At the DFT (r2SCAN) level, an O atom (bonded to 3 In and 1 Zn; to 3 In without the defect; 3.29 Å from the defect) at an O vacancy holding one H (charge -1; as H on metal; the missing O was bonded to 1 In, 1 Ga and 1 Zn; nearest metals Zn at 1.5 Å, Ga at 1.9 Å, In at 2.2 Å, Zn at 2.7 Å and In at 3.1 Å) in reduced-density amorphous InGaZnO₄ (ρ = 5.24 g cm⁻³) (remark: not checked against measurements; a learned potential made the glass; metals trap two of the electrons, and in HSE06 such forms are almost never as stable as charge +1; without the cell's charged background, about 0.2 eV higher per unit of positive charge; with the core hole its sign may differ) shows an O 1s binding energy shift in the initial-state approximation, relative to the O mean in the pristine film of 0.17 eV and an O 1s binding energy shift without final-state effects, relative to the same atom in the absence of the defect of 0.36 eV.